Task: estimate the result of a collision-limit estimate on r2SCAN-D4//PBE0-D3(BJ) for the gas-phase reaction [IrCl(cod)]2 → 2 IrCl(cod) (cod: 1,5-cyclooctadiene) (remark: not checked against measurements).
Answer: log10 of an upper bound on the high-pressure rate constant in s⁻¹ at 200 °C -7.0, log10 of an upper bound on the high-pressure rate constant in s⁻¹ at 300 °C -2.1 and log10 of an upper bound on the high-pressure rate constant in s⁻¹ at 400 °C 1.3

Q: What does B3LYP-D4/C-PCM give for the transition state in the aqueous oxidation of the Ge-H bond of Ge(SiH3)3-H (a cluster model of SiGe) by H2O2 with HCl (3 further explicit waters, etchant at 1 mol/L, its parts already together, one-step oxidation; at this point: Ge-O forms, H-O forms, Ge-H breaks, O-O breaks and H transfer)?
A: The germanium–hydrogen separation along the bond to the leaving group is 1.620 angstrom, the abs(ν_imag) is 777 cm⁻¹, the Ge-O distance (forming bond) is 3.035 angstrom and the angle between the forming bond and the leaving-group bond is 11 deg.

Task: estimate the r2SCAN+rVV10 result for a CuInP2S6-type monolayer of CuYP2S6 (fixed-lattice uniform reversal) (remark: not checked against measurements).
Answer: switching barrier 134.56 meV per 10-atom cell

Q: What does r2SCAN ΔSCF on r2SCAN+rVV10 geometries give for a C atom (in C4H9O; bonded to 3 H and C; one of 3 alike) of the adsorbed product of the step OH* + tBuOH → OtBu* + H2O on ZnO(0001) (wurtzite, hydroxylated, 5.6 bridging OH/nm²) (adsorbate coverage of 0.92 per nm²) (remark: the slab has an unscreened polarization field; the slab's own field lowers the top's lines by roughly 0.2 eV against the substrate's; the product may have lower forms)?
A: The C 1s core ionization energy (relative to the vacuum level of the surface with no adsorbate, calibrated using one experimental peak) is 288.43 eV.

Task: estimate the r2SCAN molecular dynamics result for one impact of a neutral 5 eV H atom on Si(100)-(2×1), with one H on each dimer atom (incident along the normal, on a line that passes 1.92 Å from Si 1.2 Å below the top and 0.14 Å from Si 2.5 Å below the top, slab at 0 K, depths below the host's highest atom, negative above it) (remark: one trajectory, not a mean).
Answer: kinetic energy (KE) of the bombarding particle after 12.9 fs 0.34 eV, kinetic energy (KE) of the bombarding particle after 13.2 fs 0.19 eV, kinetic energy (KE) of the bombarding particle after 18 fs 4.84 eV, kinetic energy (KE) of the bombarding particle after 24.4 fs 4.10 eV, kinetic energy (KE) of the bombarding particle after 31.1 fs 4.15 eV and kinetic energy (KE) of the bombarding particle after 35.6 fs 4.10 eV

Task: estimate the rev-vdW-DF2 result for Cu(hfac)(cod)* → Cu(cyclo[CH2CH2CHCHCH2CHCHCH])(hfac)* + H* on θ-CuAl2(001), Al-terminated, + 1.6 CH3CH(CH2)CH3/nm² (1.83 nm² cell, cod: 1,5-cyclooctadiene, hfac: hexafluoroacetylacetonate) (remark: the layer has a lower arrangement that the search missed).
Answer: C–H distance in the transition state, breaking bond 1.67 angstrom, imaginary frequency of the transition state (magnitude, rigid slab) 1034 cm⁻¹, net Bader charge on the adsorbate in the activated complex -3.40 e and change in forward activation energy on including zero-point energy -0.22 eV

Q: What does r2SCAN+rVV10 give for the polar Pca2₁ phase of HfO2 with 3.12 cat.% Ca and 3.12 cat.% W (stress-free cell, one SQS of composition Hf30CaWO64, uniform +P to -P reversal, polar ↔ spacer layers) (remark: this method missed its lab check; another path to the same state is lower; real films switch at far lower fields)?
A: The ideal coercive field from the steepest point of the switching energy profile, forward is 12.7 MV/cm and the Ec,int from the path's maximum slope, backward direction is 13.5 MV/cm.

Task: estimate the rev-vdW-DF2 result for the band of the symmetric In-C stretch of CH3 bonded to In (one mode per cell) at the reacting site after the step Hf-O-H* + InMe3 → Hf-O-InMe2* + CH4 (earlier: HfCl4 binds at O-H and loses Cl as HCl, then H2O replaces the grafted group's Cl with OH, releasing HCl (three times)) on (101)-oriented alpha-cristobalite SiO2 with 4.9 Q3 Si-OH surface sites per nm² (lateral cell size 1.6 nm²) (remark: such values missed their lab check in r2SCAN+rVV10; the product may have lower forms).
Answer: harmonic vibrational frequency 461 cm⁻¹

Q: What does LAK on r2SCAN geometries give for an O atom (bonded to 3 Ga; 3.35 Å from the defect) at interstitial H (charge -1; as a hydroxyl; nearest metals Ga at 2.4 Å, Ga at 2.5 Å, Ga at 2.7 Å, Ga at 3.3 Å and Ga at 3.3 Å) in amorphous Ga2O3 (remark: such values missed their lab check; a learned potential made the glass; metals trap two of the electrons; includes a lasting rearrangement of the glass; the sign means little, as η is near 1)?
A: The nuclear quadrupole coupling constant C_Q of ¹⁷O is -3.85 MHz.

Q: What does DFT-r2SCAN give for an H atom (neighbours Ga at 1.58 Å (which has 4 O); nearest O at 2.56 and 2.73 Å) at an O vacancy holding two H (charge +2; as one H on metal and a hydroxyl; the missing O was bonded to 3 Ga; nearest metals Ga at 1.9 Å, Ga at 2.2 Å, Ga at 2.3 Å, In at 3.5 Å and Ga at 3.7 Å) in In-Ga-O in the amorphous phase (In:Ga at. ratio 1:5) (remark: such values missed their lab check, which had only other elements; a learned potential made the glass)?
A: The electric quadrupole coupling constant C_Q of the ²H nucleus is 0.082 MHz and the asymmetry parameter η of the electric field gradient tensor is 0.06.

Task: estimate the r2SCAN ΔSCF on r2SCAN+rVV10 geometries result for a Ti atom (in C6H18N3Ti; bonded to 3 N, and to 2 N of the surface) of the adsorbed product of the step Ti(NMe2)4 → Ti(NMe2)3* + NMe2* on pristine AlN (10-10) facet (adsorbate coverage of 1.08 per nm²) (remark: not checked against measurements; the product may have lower forms; less sure for a transition metal in a compound).
Answer: initial-state part of the Ti 2p3/2 shift (relative to Ti bonded to 4 N in gaseous Ti(NMe2)4) 2.37 eV

Task: estimate the r2SCAN ΔSCF on r2SCAN+rVV10 geometries result for a C atom (in C4H11NSi; bonded to 2 H and C, and to 3 Mo of the surface) of reacted SiH3(NEt2) (split into C4H11NSi (on Mo) and 2 × H (on Mo)) on clean Mo(110) (adsorbate coverage of 0.89 per nm²) (remark: its lab check passed, but had no case like this; other products may be lower).
Answer: C 1s binding energy (referenced to the Fermi level, calibrated to one measured line) 284.49 eV

Q: What does LAK on r2SCAN geometries give for an O atom (bonded to 1 In, 1 Ga and 1 Zn; to 2 In and 1 Ga without the defect; 2.71 Å from the defect) at an O vacancy with one H 2.2 Å away (charge -1; as H on metal; the missing O was bonded to 3 In and 1 Ga; the metals nearest to the vacant site are Ga at 1.6 Å, In at 2.2 Å, In at 2.5 Å, In at 2.5 Å and Ga at 3.4 Å) in a-InGaZnO (In:Ga:Zn = 2:1:2) (remark: such values missed their lab check; a learned potential made the glass; it may ionize in a larger cell; metals trap two of the electrons, and in HSE06 such forms are almost never as stable as charge +1)?
A: The nuclear quadrupole coupling constant C_Q of ¹⁷O is -3.79 MHz.

Q: What does PBEsol + spin-orbit coupling + Landauer transport give for N at the Σ7(321)[-111] symmetric tilt GB in fcc Ir (interstitial site, solute coverage 3.62 atoms/nm²) (remark: the same calculation in r2SCAN missed its lab check on pure metals' clean boundaries; may not be converged)?
A: The change in specific resistance relative to the clean grain boundary is -0.040 fΩ m², the resistance-area product is 0.703 fΩ m², the mean electron reflectance is 57.3 % and the Landauer conductance per unit cross-sectional area is 0.8155 ×10¹⁵ S/m².

Q: What does PBE0-D3(BJ)/SMD//B3LYP-D4 give for rupture of the silicon–oxygen bond of the low-k organosilicate model compound Si(CH3)2(OH)-OSi(OH)3 by the combined action of HF and H3O⁺ in an aqueous medium (adduct-free direct pathway, 1 M etchant as a preformed complex, 3 added explicit waters) (remark: this method missed its lab check; the change with temperature is unreliable)?
A: The lg(k/s⁻¹) per bond from Eyring theory at 80 °C and c(preassociated etchant) = 1 mol/L is -0.2.

Q: What does r2SCAN ΔSCF on r2SCAN+rVV10 geometries give for an N atom (bonded to 2 C and Hf; one of 2 alike) of intact adsorbed HfCp(NMe2)3 on fluorinated (-111) surface of monoclinic HfO2 with 18.3 F atoms per nm² (adsorbate coverage of 0.76 per nm²) (remark: not checked against measurements; the surface is metastable, as it has a lower form; a bond of the surface opens)?
A: The N 1s CLS referenced to N bonded to 2 C and Hf in free CpHf(NMe2)3, average of 3 like atoms is 1.31 eV, the ΔBE_initial(N 1s) vs. N bonded to 2 C and Hf in gas-phase HfCp(NMe2)3, 3-atom mean is 2.12 eV and the final-state contribution to the N 1s core-level shift vs. N bonded to 2 C and Hf in gas-phase HfCp(NMe2)3, averaged over 3 such atoms is -0.81 eV.

Q: What does DFT-r2SCAN give for an O atom (bonded to 3 In and 1 Zn at 1.95 to 2.32 Å) in In-Zn-O in the amorphous phase (In:Zn at. ratio 1:1) (pristine structure from quench run 5) (remark: such values missed their lab check; a learned potential made the glass)?
A: The nuclear quadrupole coupling constant C_Q of ¹⁷O is 2.98 MHz and the asymmetry parameter η of the electric field gradient tensor is 0.79.

Task: estimate the DFT-r2SCAN result for Zr migration by the vacancy mechanism in cubic Y2O3 (Ia-3) (path: the lowest for long-range travel, on Y's site, paired with a vacancy of Y, charge -2) (remark: a rival form or path lies close; not checked against measurements).
Answer: migration volume ΔVm = ∂Em/∂P 5.5 Å3, dE_m/dε for in-plane biaxial strain, (001) plane (ε > 0 in tension, min. over orientations) -245 meV/%, dE_m/dε for in-plane biaxial strain, (001) plane (ε > 0 in tension, max. over orientations) 78 meV/%, (∂Em/∂ε)_min over orientations, uniaxial stress along [110], tension positive -153 meV/% and largest (most positive) strain coefficient of the migration energy among orientations, under uniaxial tension along [110] 53 meV/%

Q: What does r2SCAN+rVV10 give for a top Si atom (originally bonded to 3 N and 1 F) carrying 1 dmae (the surface has 1 F fewer; dmae = 2-dimethylaminoethoxide) on β-Si3N4(0001) with 6.0 F and 6.0 NH per nm² (1.50 nm² cell)?
A: The q_Bader(Si) is 3.25 e, the Q_Bader(ligands, total) is -0.80 e, the outward movement of the Si atom is 0.02 angstrom, the shortest silicon–surface bond length is 1.70 angstrom and the number of bonds still linking the Si atom to the surface is 3.

Q: What does harmonic transition-state theory on RPBE//rev-vdW-DF2 give for the dissociation of adsorbed H2O to adsorbed OH and H on Ru(0001) with 2.5 preadsorbed acetylacetonate ligands per nm² (1.59 nm² cell, acac: acetylacetonate)?
A: The base-10 logarithm of the forward reaction rate constant in s⁻¹ at 200 °C is 4.5, the base-10 logarithm of the forward reaction rate constant in s⁻¹ at 300 °C is 6.1, the base-10 logarithm of the forward reaction rate constant in s⁻¹ at 400 °C is 7.2 and the base-10 logarithm of the per-site reverse rate constant in s⁻¹ at 300 °C and unit coverages is 1.7.

Q: What does one-shot HSE06 on r2SCAN+rVV10 orbitals and geometries give for a freestanding (111)-oriented HfO2 thin film 6 cation layers thick, cut from the ferroelectric orthorhombic Pca2_1 phase (P ∥ c, 1×2 supercell of area 90 Å², 2 OH⁻/H⁺ adsorbate pairs on the +/− polar faces, 2 Al on Hf sites plus 1 V_O, dopants in the first cation layer at the + face) (remark: the same calculation in r2SCAN+rVV10 missed its lab check; includes a lasting rearrangement of the host)?
A: The E_seg (referenced to the film center, negative if favorable) is -1.401 eV per Al.

Task: estimate the PBEsol ΔSCF on r2SCAN+rVV10 geometries result for an N atom (in C12H33N4Zr; bonded to 2 C and Zr, and to Ga of the surface) of reacted Zr(NEtMe)4 (turned into C12H33N4Zr (with H from the slab, on Ga and O)) on amorphous InGaZnO4 with 6.9 OH per nm² (coverage 0.43 per nm²) (remark: its lab check passed, but had no case like this; one small patch, and a learned potential made the glass; the surface is metastable, as it has a lower form; other products may be lower).
Answer: N 1s core ionization energy (relative to the vacuum level of the surface with no adsorbate, calibrated using one experimental peak) 403.11 eV

Task: estimate the PBEsol on HSE06 geometries result for the Hf–N complex (Hf_Zr–N_O) in baddeleyite (O2Zr) (charge 0, spin 1/2, on the O site with 3 Zr at a mean 2.09 Å, about C1 symmetry, nucleus: Zr with 6 O at 2.07 to 2.28 Å and 1 N at 2.12 Å, 2.12 Å from the atom with the most spin) (remark: this charge is never the stable one; the isotropic part is numerically unsure by about 3 MHz; the isotropic part lacks core polarization).
Answer: ⁹¹Zr Fermi contact term A_iso 11.5 MHz

Task: estimate the DFT-r2SCAN result for Co diffusing by the vacancy mechanism in Si2Ti (Cmcm, No. 63) (substituting for Si, with an Si vacancy partner, cell setting a < c < b, rich conditions bounded by the elemental phases or by spontaneous vacancy formation, other compounds neglected) (remark: this method missed its lab check; diffusion in real samples may be far faster).
Answer: Q with thermal equilibrium vacancies (Ti-rich limit) 1.19 eV and Q with thermal equilibrium vacancies (Si-rich limit) 1.90 eV